{"formula": "α-cristobalite SiO2(101) with 4.9 single silanols per nm²", "case": "Ga atom (bonded to 3 C, and to O of the surface) of intact adsorbed Ga(tBu)3, coverage 0.61 per nm²", "xc": "r2SCAN on r2SCAN+rVV10 geometries", "ground-state Bader charge of Ga [e]": 1.25, "final-state Bader charge of Ga, including the core-hole charge [e]": 1.46, "adsorbate's uptake of Bader electrons in response to core ionisation (overstates the charge transfer)": 0.09}
{"formula": "monoclinic Ga2O3", "case": "substitutional sulfur on the oxygen site adjacent to substitutional chlorine on the oxygen site, charge +1, on the O site with 3 Ga at 1.84 to 1.94 Å, atom: Ga with 4 O at 1.90 to 2.07 Å, 1 S at 2.29 Å and 1 Cl at 2.47 Å, 2.3 Å from the defect", "xc": "DFT (r2SCAN)", "ground-state Bader charge of Ga [e]": 1.86, "Bader charge difference Δq of Ga (defective minus pristine crystal) [e]": -0.14}